{"formula": "calcium- and hafnium-codoped wurtzite AlN, with 16.7% and 16.7% of cation sites occupied, respectively", "case": "(0001) film at -1% biaxial strain, one quasi-random Al32Ca8Hf8N48 cell, lowest unconstrained path found for polarization reversal in 48 formula units", "xc": "DFT (LDA)", "remark": "not checked against measurements", "activation barrier for ferroelectric switching [meV per formula unit]": 44.1}
{"formula": "OH-terminated amorphous InGaZnO₄ (6.9 OH nm⁻²)", "case": "band of the bend of OH bonded to Ga (mixed with the bend of OH bonded to two Zn; one mode per cell) at the reacting site before the step O-H* + O-SiH2(NEt2)* → (O)2SiH2* + HNEt2 (earlier: SiH2(NEt2)2 binds at O-H and loses NEt2 as HNEt2), 1.2 nm² cell", "xc": "r²SCAN+rVV10", "remark": "such values missed their lab check in r2SCAN+rVV10; one small patch, and a learned potential made the glass", "harmonic frequency ω [1/cm]": 826}
{"formula": "clean AlAs(001)-c(4×4)β", "case": "reaction AsH3(g) → AsH2* + H* (dissociative adsorption) at the two atoms of one dimer (bare As and bare As), the dimer is the middle one of its block, 1.28 nm² cell", "xc": "HSE06-D3(BJ)//r²SCAN+rVV10", "remark": "not checked against measurements", "initial-state adsorption energy ΔE_ads (negative if energetically favourable) [eV]": -0.43}
{"formula": "GaN, layered hexagonal, buckling suppressed by constraint, cation-site dopants Be (8.33%) and Si (8.33%)", "case": "stress-free, one quasi-random Ga40Be4Si4N48 cell", "xc": "HSE06 on r²SCAN+rVV10 geometries", "remark": "not checked against measurements", "valence band offset relative to the wurtzite phase (anion-aligned) [eV]": 0.38, "conduction-band offset relative to the wurtzite phase, aligned at the anions [eV]": -0.07}
{"formula": "InAlP2", "sg": "P-4m2", "case": "Rh on In's site", "xc": "hybrid DFT (HSE06)", "remark": "less sure for a partly filled d or f shell", "ε(0/+1) − Ev [eV]": 0.56, "Ec − ε(0/+1) [eV]": 1.71, "ε(-1/0) − Ev [eV]": 1.18, "Ec − ε(-1/0) [eV]": 1.09, "ε(-2/-1) − Ev [eV]": 1.82, "Ec − ε(-2/-1) [eV]": 0.45}
{"formula": "alpha-Al2O3", "sg": "R-3c", "case": "Cl on O's site next to Zr on Al's site, charge +1, spin 1/2, about C1 symmetry, nucleus: Al with 5 O at 1.77 to 2.03 Å and 1 Cl at 2.13 Å, 4.09 Å from the atom with the most spin", "xc": "hybrid DFT (HSE06)", "remark": "the isotropic part lacks core polarization", "smallest-magnitude principal component of A(²⁷Al) [MHz]": 28.8, "principal ²⁷Al hyperfine coupling of second-largest magnitude [MHz]": 29.0, "principal ²⁷Al hyperfine coupling of largest magnitude [MHz]": 34.2}
{"formula": "Si₃H₈* → SiH₃SiH₂SiH₂* + H* on Si-terminated C54-TiSi₂(111) with preadsorbed CH₃CH(CH₃)O at 4.4 nm⁻²", "case": "1.36 nm² cell", "xc": "rev-vdW-DF2", "remark": "this method missed its lab check on clean surfaces' barriers; the layer has a lower arrangement that the search missed; the saddle has no imaginary mode on a rigid slab; the surface itself rearranges; counts from the reactant's rearranged layer; the top may be too high, as its layer is in a higher form than the reactant's; the search may have missed a lower arrangement of the layer; the barrier may be too low, as DFT didn't follow the whole path", "apparent activation energy relative to the gas-phase reactant [eV]": 1.67}
{"formula": "near-interface V_O–H complex for a-Al₂O₃ on SnO(001)", "case": "2.7 Å into the SnO from interface 1", "xc": "r²SCAN+rVV10", "remark": "one site in one model; shallow levels aren't counted; the passivant doesn't stay bonded at the defect; includes a wider rearrangement of the stack; its depth differs with its charge", "charge state stable throughout the band gap of SnO [e]": 3}
{"formula": "bare Au(111) surface", "case": "ordered monolayer of the phosphonic acid C6H2F5O3P (R-PO(OH)2 → RPO3H* + ½ H2, R = pentafluorophenyl), 2.75 molecules per nm², 1 per cell", "xc": "rev-vdW-DF2", "remark": "this kind of calculation missed its lab check; such changes were mostly too negative; without the herringbone reconstruction", "coating-induced work function change [eV]": 0.56}
{"formula": "elementary step Cu(acac)2(ads) → Cu(CH₃C(O)CHC(CH₂)O)(acac)(ads) + H(ads) on the Al-terminated (001) surface of θ-CuAl₂ precovered with 2.7 C₂H₅ per nm²", "case": "1.83 nm² cell, acac: acetylacetonate", "xc": "optB88-vdW//rev-vdW-DF2", "remark": "the same calculation in rev-vdW-DF2 missed its lab check on clean surfaces' barriers; the surface itself rearranges; it may split as it lands", "energy barrier for the surface reaction from the adsorbed initial state [eV]": 1.09}
{"formula": "monoclinic Al₇BN₈", "sg": "Cm", "case": "Ce atom occupying an Al lattice site (CeAl), an ordered alloy, on the 4b site with 4 N neighbours at a mean 1.90 Å", "xc": "DD-RSH-CAM", "remark": "less sure for a partly filled d or f shell; a charge may not be stable; not checked against measurements", "ε(-1/0) − Ev [eV]": 4.98, "Ec − ε(-1/0) [eV]": 0.92}
{"formula": "polar orthorhombic (Pca21) Hf0.5Zr0.5O2 with Se on 1.56% of the anion sites", "case": "stress-free, one quasi-random Hf16Zr16O63Se cell, uniform polarization reversal with oxygen crossing the cation planes, through Pbcm", "xc": "DFT (r2SCAN)", "remark": "the same calculation in r2SCAN+rVV10 missed its lab check; real films switch at far lower fields", "Ec (intrinsic, max. path slope, forward) [MV/cm]": 14.1, "intrinsic coercive field for backward switching, from the steepest slope of the energy path [MV/cm]": 14.7}
{"formula": "interstitial hydrogen in amorphous indium gallium zinc oxide (In:Ga:Zn = 1:1:4)", "case": "mean over samples", "xc": "DD-PBE0 + transition-state theory with r²SCAN prefactors", "remark": "a learned potential made the glass; the activation energy is too high, to judge by measurements", "log₁₀(D / cm² s⁻¹) in charge state +1 at 100 °C": -16.6, "log₁₀(D / cm² s⁻¹) in charge state +1 at 200 °C": -13.3}
{"formula": "a shorted capacitor of polar (Pca21) Hf0.5Zr0.5O2 (111) between Pt(111) electrodes", "case": "6 cation planes thick, ordered alloy, fcc Pt strained to fit the film, abrupt single-domain model, polarization counted from cubic fluorite, with 1 O removed for each outermost cation at its top interface, polarized away from the top interface", "xc": "RPBE on r²SCAN+rVV10 geometries", "remark": "not checked against measurements; an electrode reconstructed in the reference capacitor; includes any change in the interface's reconstruction", "ΔE vs. stoichiometric interface (ref. O₂, 0 K, no correction) [eV per O removed]": 2.54}
{"formula": "Σ9 (110)/(-7-78)[1-10] asymmetric tilt grain boundary in bcc Ta", "xc": "PBEsol with spin–orbit coupling + Landauer transport", "remark": "the same calculation in r2SCAN missed its lab check; may depend on the cell's size", "resistance–area product (RA) [fΩ m²]": 1.08, "average electron reflection coefficient, incident from the (110) grain [%]": 65.4, "average electron reflection coefficient, incident from the (7̄7̄8) grain [%]": 65.5, "area-normalized Landauer conductance [×10¹⁵ S/m²]": 0.6057}
{"formula": "rutile GeO₂", "sg": "P4₂/mnm", "case": "missing Ge atom (VGe), net spin 2 μB at charge -2 and 1 μB at charge -3", "xc": "hybrid DFT (HSE06)", "remark": "the carrier changes its orbital on the way; from an extrapolated curve; such barriers missed their lab check, and real ones can be far lower", "classical activation energy for electron capture at charge -2, from the CC diagram [eV]": 0.03}
{"formula": "amorphous In-Zn oxide (In:Zn = 1:2)", "case": "In atom (bonded to 5 O; 3.19 Å from the defect) at interstitial H (charge -1; as a hydroxyl; nearest metals Zn at 2.5 Å, Zn at 2.7 Å, In at 2.8 Å, Zn at 2.8 Å and In at 3.1 Å)", "xc": "DFT (r2SCAN)", "remark": "not checked against measurements; a learned potential made the glass; it may ionize in a larger cell; metals trap two of the electrons, and in HSE06 such forms are almost never as stable as charge +1; includes a lasting rearrangement of the glass; without the cell's charged background, about 0.2 eV higher per unit of positive charge; with the core hole its sign may differ", "initial-state In 1s core-level binding energy shift relative to the In average in the defect-free film [eV]": 0.09, "initial-state indium 1s core-electron binding energy minus that of the same atom without the defect [eV]": -0.42}
{"formula": "bare monoclinic HfO₂(1̄11)", "case": "reaction Ta(NMe2)5 → Ta(NMe2)4* + NMe2* (dissociative adsorption), 1.31 nm² cell", "xc": "ωB97M-V//r²SCAN+rVV10", "remark": "not checked against measurements", "binding energy before reaction (negative if bound) [eV]": -2.51, "reaction energy from separated reactants to product [eV]": -2.36, "energy change from the separated reactants to the product, at the best site located [eV]": -3.96}
{"formula": "individual Ta adatom on Cu(111) at +1.5% (tensile) in-plane biaxial strain", "xc": "r²SCAN+rVV10", "adatom–Cu bond length (shortest) at the most stable site [Å]": 2.42, "perpendicular height over the clean surface's highest atom, in the most favorable site [Å]": 1.79, "q_Bader at the most stable adsorption site [e]": 0.65, "magnitude of the adatom's Hirshfeld magnetic moment (spin only) at the lowest-energy site [μB]": 2.00}
{"formula": "ligand loss from adsorbed Rh(cyclo[C(CH₂)CHCHCHCH])(chd) to give Rh(chd)* and cyclo[C(CH₂)CHCHCHCH]* on Rh(100)", "case": "chd: 1,3-cyclohexadiene", "xc": "optB88-vdW//rev-vdW-DF2", "remark": "the same calculation in rev-vdW-DF2 missed its lab check; an adsorbate's ring lies on the surface, and has nearly left its metal", "energy barrier for the surface reaction from the adsorbed initial state [eV]": 0.21}
{"formula": "initially bare α-MoO3(010), after replacing 5.4 O per nm² by S", "case": "1.29 nm² cell", "xc": "r²SCAN+rVV10", "remark": "from a provisional projection; the slab may be too thin", "pre-modification mean ICOHP of the back bonds to O that survive, at surface Mo that becomes bonded to 1 added S [eV]": -5.58, "average Mo-O back-bond ICOHP after surface modification (unbroken bonds, surface Mo with 1 added S) [eV]": -5.70}
{"formula": "Al-site-doped AlAs (F-43m) with 6.8×10²⁰ Sn atoms per cm³ (3.12% of that sublattice)", "case": "periodic array of neutral dopants, at the undoped r2SCAN lattice, no spin-orbit coupling", "xc": "TASK on r²SCAN geometries", "remark": "not checked against measurements; one dopant per cell can't show mixed charge states; dopant states pin the Fermi level, so the carrier count is an estimate", "number of conduction-band electrons per donor": 0.14}
{"formula": "reactant complex of the gas-phase protolysis ScCp2Cl + HCOOH → Sc(HCOO)Cp2 + HCl", "case": "singlet", "xc": "ωB97X-D3(BJ)", "entropy relative to the separated reactants at 298 K and 1 bar [J/(mol K)]": -180.3, "sum of Hirshfeld atomic charges Σq over the fragment from reactant 1 [e]": -0.11}
{"formula": "dimerized Ge(100) (2×1) fully covered by SH/H pairs, one per dimer, with the SH groups in line along one side of the row", "case": "Cl atom (in Cl3Hf; bonded to Hf; Cl-Hf 2.30 Å) of the adsorbed product of the step S-H* + HfCl4 → S-HfCl3* + HCl, coverage 0.78 per nm²", "xc": "r²SCAN ΔSCF on r²SCAN+rVV10 geometries", "remark": "not checked against measurements; the product may have lower forms", "Cl 2p3/2 binding energy shift relative to Cl bonded to Hf in gas-phase HfCl₄ [eV]": -1.78, "initial-state contribution to the chlorine 2p3/2 chemical shift from chlorine bonded to hafnium in HfCl₄ vapour [eV]": -0.32, "electronic relaxation part of the chlorine 2p3/2 XPS shift, referenced to Cl attached to Hf in HfCl₄ vapour [eV]": -1.46}
{"formula": "Si-N bond breaking by H2O (HF-assisted, aqueous, Si3N4 cluster model Si(NHSiH₃)₂F-NHSiH₃)", "case": "3 further explicit waters, etchant at 1 mol/L, associative path", "xc": "ωB97M-V/SMD//B3LYP-D4", "remark": "this method missed its lab check; another of the molecules may react from a side branch more easily; ωB97M-V's Si-N barriers are far below those from measured etch rates", "Gibbs energy of activation at 25 °C taken as the largest increase from the reactants or any preceding minimum [kJ mol⁻¹]": 58.5, "log10 of the Eyring rate constant per bond (s⁻¹) at 25 °C and 1 M etchant": 2.5}
{"formula": "gas-phase dissociation Nb(SiMe3)Cl4⁻ → Nb(SiMe3)Cl3 + Cl⁻", "xc": "ωB97M-V//ωB97X-D3(BJ)", "remark": "not checked against measurements", "reaction energy for dissociation at 0 K [eV]": 2.47}
{"formula": "HfSSe(Se-Hf-S)/HfS₂ in AbC AbC stacking, HfSSe on top and its atoms listed from the bottom", "case": "sites lettered from the bottom, anions in capitals, strained to a common lattice", "xc": "optB86b-vdW", "remark": "not checked against measurements", "E_VBM − E_vac (top side) [eV]": -5.813, "conduction band edge Ec relative to the vacuum level on the upper side [eV]": -5.299}
{"formula": "cubic RuSi", "sg": "Pm3̄m", "case": "vacancy-assisted Hf migration, on Si's site, paired with a vacancy of Si", "xc": "PBEsol on r²SCAN geometries", "remark": "not checked against measurements", "solute–vacancy binding enthalpy at 0 K (positive when the pair is bound) [eV]": 0.16}
{"formula": "breaking of the Ge-O bond in a cluster model of GeO₂, Ge(OGeH₃)₂(OH)-OGeH₃, by HF with H₃O⁺ participation in the aqueous phase", "case": "3 further explicit waters, etchant at 1 mol/L, its parts already together, associative path", "xc": "PBE0-D3(BJ)/SMD//B3LYP-D4", "remark": "this method missed its lab check; the change with temperature is unreliable", "log10 of the per-bond transition state theory rate in s⁻¹ at 80 °C with 1 M preformed etchant complex": 5.9}
{"formula": "MgO", "sg": "Fm-3m", "case": "Ga on Mg's site next to Ti on Mg's site, charge -1, spin 1, about C2v symmetry", "xc": "r²SCAN on HSE06 geometries", "total gallium spin population [electrons]": -0.01, "total magnesium spin population [electrons]": 0.08, "total oxygen spin population [electrons]": 0.25, "total titanium spin population [electrons]": 1.68}
{"formula": "clean RuAl(110)", "case": "ordered monolayer of the alkyne C6H10 (R-C≡CH → RCC* + ½ H2, R = butyl), 5.32 molecules per nm², 2 per cell", "xc": "optB88-vdW on rev-vdW-DF2 geometries", "remark": "this kind of calculation missed its lab check; r2SCAN+rVV10's magnetism here may be an artefact; such changes were mostly too negative; noisy by about 0.05 eV", "coating-induced work function change [eV]": -1.26}
{"formula": "amorphous oxide with a metal composition of In:Ga:Zn = 3:2:1", "case": "O atom (bonded to 1 In and 2 Ga at 1.81 to 2.10 Å), defect-free, quenched sample 3", "xc": "LAK on r²SCAN geometries", "remark": "such values missed their lab check; a learned potential made the glass", "¹⁷O quadrupole coupling C_Q (eQV_zz/h) [MHz]": 5.20}